Calculated properties

At the RPBE level, a perfect crystal of fcc Cu (mode I loading normal to (113) at 0 K, fixed cross-section, no shear, slip suppressed by the minimum cell size, tension positive) shows a normal stress at 30% strain of 17.5 GPa, a normal stress at 33% strain of 17.4 GPa and a normal stress at 36% strain of 17.3 GPa.
At the HSE06 ΔSCF on r²SCAN geometries level, an O atom (neighbours Ga at 1.80 Å (which has 4 O), Ga at 1.86 Å (4 O), Zn at 1.96 Å (4 O); 3.42 Å from the defect) at interstitial H (charge -1; as H on metal; nearest metals Zn at 1.7 Å, Zn at 1.8 Å, Ga at 2.2 Å, Zn at 2.9 Å and Zn at 3.1 Å) in amorphous 1:1:2 indium-gallium-zinc oxide (remark: not checked against measurements; a learned potential made the glass; usually not the lowest form at this charge; includes a lasting rearrangement of the glass; without the cell's charged background, about 0.2 eV higher per unit of positive charge) shows an O 1s core-level binding energy shift relative to the O average in the defect-free film of 0.34 eV.
At the r2SCAN level, cubic Ca-Cu-In compound CaCu₄In (space group F4̄3m) (cell and coordinates from the r²SCAN meta-GGA) shows an average Fermi velocity of 6.27 ×10⁵ m/s.
At the LAK on r²SCAN geometries level, an O atom (bonded to 1 In, 1 Ga and 2 Zn; 3.43 Å from the defect) at an O vacancy (charge 0; the missing O was bonded to 2 Ga and 1 Zn; nearest metals Ga at 2.3 Å, Zn at 2.7 Å, Ga at 3.1 Å, Ga at 3.2 Å and Zn at 3.5 Å) in amorphous InGaZnO4 (remark: such values missed their lab check; a learned potential made the glass; includes a lasting rearrangement of the glass) shows an oxygen-17 quadrupolar coupling C_Q of 2.87 MHz.
At the LAK on r²SCAN geometries level, an O atom (bonded to 4 In; 2.91 Å from the defect) at an O vacancy holding one H (charge -1; as H on metal; the missing O was bonded to 3 In; nearest metals In at 1.9 Å, In at 2.0 Å, In at 2.4 Å, In at 2.7 Å and Zn at 4.0 Å) in amorphous In-Zn oxide (In:Zn = 5:1) (remark: such values missed their lab check; a learned potential made the glass; the structure isn't a minimum in HSE06; it may ionize in a larger cell; metals trap two of the electrons, and in HSE06 such forms are almost never as stable as charge +1; the sign means little, as η is near 1) shows an oxygen-17 quadrupolar coupling C_Q of 1.13 MHz.
At the HSE06 level, a Si dangling bond with three Si back-bonds in the near-interface region of Si(001) covered by SiO₂, model 3 (0.9 Å deep in Si, measured from interface 2) (remark: one site in one model; this method missed its lab check) shows an isotropic Si-29 hyperfine coupling constant of the atom with the largest spin density, charge state 0 of -279.4 MHz.
According to CCSD(T)//PBE0-D3(BJ), the gas-phase reaction SiH2(py) → SiH2 + pyridine (py: pyridine) (remark: not checked against measurements) has a BDE_298 of 125.3 kJ/mol.
According to r2SCAN, fluorine substituting for oxygen in amorphous gallium zinc oxide with Ga:Zn = 1:2 (in place of an O atom that had two Ga neighbors at 1.86 and 1.87 Å and one Zn neighbor at 2.00 Å) (remark: a learned potential made the glass; not checked against measurements; one site in one model) has a reaction energy ΔE for V_O (charge 0) + ½F₂ → filled site (charge +1) with E_F at the conduction band minimum (negative if favourable) of -4.35 eV and a reaction energy ΔE for V_O (charge +2) + ½F₂ → filled site (charge +1) with E_F at the conduction band minimum (negative if favourable) of -4.56 eV.